Within LAK, Chevrel-phase TlMo6Se8 (r2SCAN-relaxed structure) is found to have a ρλ along the a axis at constant λ of 53.7 ×10⁻¹⁶ Ω m², a (ρ₀λ)_c, constant mean free path of 46.2 ×10⁻¹⁶ Ω m² and a resistivity-mean free path product ρλ in the constant-λ approximation (from the orientationally averaged conductivity) of 51.0 ×10⁻¹⁶ Ω m².

A vacancy of Ga next to interstitial H in wurtzite GaN (space group P63mc) (net spin 1 μB at charge -1 and 0 μB at charge -2) was studied in HISS (remark: such values missed their lab check), where its emission linewidth at 0 K for electron capture by the -1 charge state equals 0.45 eV and its PL band width W(0 K) for hole capture by the -2 state equals 0.43 eV.

A missing O atom (v_O) in wurtzite ZnO (space group P63mc, no. 186) (charge +1, spin 1/2, about C3v symmetry, nucleus: O with 4 Zn at 1.92 to 2.01 Å, 3.25 Å from the atom with the most spin, mean of 9 alike) was studied in hybrid DFT (HSE06) (remark: this charge is never the stable one), where its local p-channel spin population (PAW-sphere projection) equals 0.018 electrons.

Within HISS, N occupying the oxygen site in amorphous 1:1:2 In-Ga-Zn oxide (site average, E_F at the conduction-band edge, referenced to ½N2 and ½O2) (remark: a learned potential made the glass; not checked against measurements, and a related check on crystals missed; a single hole may be bound too weakly) is found to have an energy of formation for charge state 0 of 4.78 eV.

the gas-phase dissociative electron attachment e⁻ + BMe2(AsH3) → BMe(AsH3)⁻ + CH3 was studied in PBE0-D3(BJ)//ωB97X-D3(BJ) (remark: not checked against measurements; the neutral has a lower form), where its reaction threshold energy from thermochemistry at 0 K equals 3.50 eV.

A substitutional C impurity next to a Cu interstitial defect (C_Si–Cu_i) in diamond cubic Si (spin magnetic moments of 1 and 0 μB in charge states 0 and -1, respectively, metastable in charge state 0) was studied in DFT (r2SCAN) (remark: one charge is never the lowest (negative U); the pair isn't bound at some charges; one vibration describes it poorly; such barriers missed their lab check, and real ones can be far lower), where its classical e⁻ capture barrier (CCD curve crossing, q_initial = 0) equals 0.03 eV, its ΔE_b for e⁻ capture (Marcus), initial charge state 0 equals 0.01 eV and its hole capture barrier from Marcus theory (initial charge state -1) equals 0.03 eV.

One NH3 molecule in sp²-bonded a-BN (lowest-energy interstitial site of one cell, centre 2.07 Å from the nearest pristine host atom, shortest contact with the host N···B 1.62 Å) was studied in r2SCAN+rVV10 (remark: not checked against measurements; the glass is a bond-switching model; for the intact gas, which may also react with the glass), where its dissolution energy (referenced to the free gas, negative if favorable) equals -1.44 eV and its solution-energy zero-point correction ΔE_ZPE equals 0.18 eV.

NH3 adsorbed on a full inhibitor layer of (dimethylamino)trimethylsilane (bound by SiMe3(NMe2) → SiC5H14N* + ½ H2; 1.9 per nm²) on clean Ru(0001) surface (surface cell area 1.57 nm²) was studied in r2SCAN+rVV10 (remark: this method missed its lab check on layers' densities and losses), where its molecular ΔE_ads (negative for binding) equals -0.83 eV.